## P63/mmc SrIn2P2(0001) on I-42d AgInSe2(110)
r2SCAN+rVV10 results
work of separation: 1.12 J/m²
shortest distance across: 2.59 Å
interface dipole: -0.74 eV

## film of AlP (110) on TiPtSn (110)
r2SCAN+rVV10 results
work of separation: 1.78 J/m²
shortest distance across: 2.43 Å
interface dipole: 0.27 eV

## Ag (001) coating on WSi2 (101)
r2SCAN+rVV10 results
work of separation: 2.35 J/m²
work of adhesion (at most twice the metal's surface energy): 2.35 J/m²
contact angle: 36 degrees
spacing: 1.92 Å

## film of Al (111) on ScPO4 (110)
r2SCAN+rVV10 results
remark: this method failed a lab check: work of separation
work of separation: 0.76 J/m²